Computed values

DFT (r2SCAN) run on La2Cu5Ga [Cmcm] finished: cell volume per atom = 18.7 Å3/atom
DFT (r2SCAN) run on Ra3CaSn2O6 [P-3m1] finished: V_zz at the Ca nucleus = -1.15 ×10²¹ V/m², calcium electric field gradient (EFG) asymmetry parameter = 0.00, magnitude of e²qQ/h at the Ca site = 1.14 MHz, highest NQR transition frequency for Ca = 0.243 MHz, V_zz at the Sn nucleus = -24.4 ×10²¹ V/m², tin electric field gradient (EFG) asymmetry parameter = 0.00
DFT (r2SCAN) run on MnCr2Se3S [Cm] finished: average QTAIM charge of Mn = 1.20 e, average QTAIM charge of Cr = 1.29 e, average QTAIM charge of Se = -0.92 e, average QTAIM charge of S = -1.02 e
DFT (r2SCAN) run on Pr3Pt4 [R-3] finished: formation energy from the elements = -1.15 eV per atom
hybrid DFT (HSE06) run on Li3AsO4·8H2O [P1] finished: computed band gap = 6.47 eV
r2SCAN+rVV10 run on C8H12N2O4S2Zn [P2_1] finished: m_h* (∥ b) = 1.8 m0
r2SCAN+U run on NaNiPdO4 [Imma] finished: conduction-band effective mass along a = 1.4 m0, effective electron mass in the b direction = 5.1 m0, electron effective mass m_e* along the c direction = 9.7 m0
DFT (r2SCAN) run on Sc5ZrZn3 [P6_3/mcm] finished: formation energy from the elements = -0.23 eV per atom
DFT (r2SCAN) run on Ta5VSn2 [P-4m2] finished: average on-site plus induced spin moment μ_s per V = 1.66 Bohr magnetons
DFT (r2SCAN) run on TmCuSi [P63/mmc] finished: avg. Bader vol. (Tm) = 15.1 Å^3, avg. Bader vol. (Cu) = 16.4 Å^3, avg. Bader vol. (Si) = 21.7 Å^3
DFT (r2SCAN) run on Hf6Zr3N [Cmc2_1] finished: worst-axis ρ_0λ = 29.6 ×10⁻¹⁶ Ω m²
DFT (r2SCAN) run on V2NiGa [P4/mmm] finished: net spin moment = 0.00 Bohr magnetons per atom